Simulation summary

gadolinium-doped GaN, hexagonal BN-like polymorph with planarity enforced, 33.3% cation-site doping, pinned to the wurtzite polymorph's (0001) surface mesh, biaxial in-plane strain of +3%, cation disorder from a single Ga32Gd16N48 SQS by r2SCAN meta-GGA (remark: not checked against measurements) => unit-cell parameter a 3.515 Å, lattice parameter c 5.050 Å
(Li, B) co-doped layered hexagonal ZnO with 4.17% Li and 4.17% B on the cation sites, layers held flat, zero stress, one Zn44Li2B2O48 special quasirandom structure (SQS) by DFT-LDA (remark: not checked against measurements) => unit-cell parameter a 3.312 Å, lattice parameter c 4.510 Å
Y-substituted anatase TiO2 with 2 Y on the Ti sublattice and 1 vacancy on the O sublattice per 24 f.u., lowest-energy configuration found, zero stress, space group Pm, axes of the ideal anatase cell with a ≤ b by DFT-LDA (remark: not checked against measurements) => cell parameter a 3.758 Å, b-axis lattice constant 3.759 Å, c 9.732 Å, V/f.u. 34.37 Å3
polar orthorhombic (Pca21) HfO2 with Na on 6.25% of the cation sites and compensating vacancies on 4.69% of the O sites, zero stress, one Hf30Na2O61 special quasirandom structure (SQS) by r2SCAN+rVV10 (remark: not checked against measurements) => unit-cell parameter a 5.200 Å, b lattice parameter 5.036 Å, lattice parameter c 5.084 Å
(Ca, Hf) co-substituted perovskite SrTiO3 (2 Ca on Sr sites and 2 Hf on Ti sites per 8 formula units), one SQS realization, zero-stress geometry, s.g. P1, a ≤ b ≤ c in pseudocubic notation by DFT-LDA (remark: not checked against measurements) => cell parameter a 3.873 Å, b-axis lattice constant 3.877 Å, c 3.908 Å, V/f.u. 58.68 Å3
lithium- and tantalum-codoped wurtzite GaN, with 16.7% and 16.7% of cation sites occupied, respectively, zero stress, one Ga32Li8Ta8N48 special quasirandom structure (SQS) by r2SCAN+rVV10 (remark: not checked against measurements) => unit-cell parameter a 3.257 Å, lattice parameter c 5.117 Å
zinc blende ZnO with Hf on 4.17% of the cation sites and compensating vacancies on 4.17% of the cation sites, stress-free, one quasi-random Zn44Hf2O48 cell by DFT-LDA (remark: not checked against measurements) => unit-cell parameter a 4.485 Å
rock-salt Al0.75Sc0.25N co-doped with 2.08 at.% Zn and 2.08 at.% Zr (cation basis), zero stress, one Al34Sc12ZrZnN48 special quasirandom structure (SQS) by r2SCAN meta-GGA (remark: not checked against measurements) => unit-cell parameter a 4.197 Å